Calculated properties

compound & symmetry & functional & lattice constant a [Å] & lattice constant b [Å] & lattice constant c [Å] \\
\hline
monoclinic ZrSi₂O₆ & No. 15 & hybrid DFT (HSE06) & 9.917 & 9.189 & 5.384 \\